Crystal & Symmetry & Functional & Result \\
\hline
WNb & P4/nmm & DFT-LDA & density of states within about 0.2 eV of the Fermi level 0.547 states/eV per atom; mean Fermi velocity 7.830 10⁵ m/s \\
SnNi2In & P4/mmm & GGA-PBEsol & elastic constant C13 114.4 GPa; elastic constant C33 163.3 GPa; elastic constant C44 39.90 GPa; Drude plasma energy (mean over directions) 5.921 eV; Drude plasma energy (in the basal plane) 5.812 eV; Drude plasma energy (along c) 6.134 eV \\
Zr3MgN & Pm-3m & HISS+SOC & calculated band gap 0.00 eV \\
ordered Cs0.75Rb0.25Sr0.5Ca0.5As & Fmm2 & PBEsol+D3(BJ) & calculated band gap 1.03 eV \\